DFT results

rev-vdW-DF2 predicts that BH3 adsorbed on Rh(111) precovered with 11.9 F per nm² (1.01 nm² cell) has a minimum adsorbate–surface B–Rh distance of 2.16 Å, a minimum adsorbate–surface H–Rh distance of 1.69 Å and a longest intra-adsorbate B-H bond length of 1.37 Å.
HSE06 predicts that Ca on Al's site next to Ga on Al's site in wurtzite AlN (space group P63mc) (charge +1, spin 1, about C1 symmetry, nucleus: Ca with 5 N at 2.16 to 2.86 Å, part of the defect, 2.22 Å from the atom with the most spin) (remark: the isotropic part lacks core polarization) has an isotropic hyperfine coupling constant a_iso of ⁴³Ca of -22.1 MHz and an anisotropic ⁴³Ca hyperfine constant b (A∥ = a + 2b) of 3.45 MHz.
HSE06-D3(BJ)//r2SCAN+rVV10 with a ωB97M-V cluster correction predicts that the etch step (*Ge)(*Si)SiF2 + HF(g) + H2O(g) → (*Ge)SiF3 + *SiH + H2O(g) (HF breaking the Si-Si back bond, with H2O as the proton's relay; once the site has reacted with 1 HF) on Si₀.₅Ge₀.₅(100)-(2×1):H (one H per dimer atom) (at the Si coordinated before reaction to two F (1.60, 1.61 Å), one Si (2.35 Å) and one Ge (2.39 Å), the 2.35 Å bond breaking, 1.22 nm² cell) (remark: r2SCAN+rVV10 missed its lab check on barriers; a lower path may exist; one random arrangement of the alloy) has an activation energy from the adsorbed state of 1.40 eV, a relative TS energy (separated reactants = 0) of 0.68 eV and a backward barrier from the surface-bound products of 2.11 eV.
HSE06-D3(BJ) predicts that the band of the Si-O stretch of OH bonded to Hf and Si (one mode per cell) at the reacting site after the step O-H* + HfI4 → O-HfI3* + HI on low-cristobalite SiO₂(101) (single-silanol coverage: 4.9 nm⁻²) (cell area 1.6 nm²) (remark: not checked against measurements; the product may have lower forms; less sure, as it couples to atoms that were held) has an IR intensity per cell with the field normal to the surface of 40 km/mol.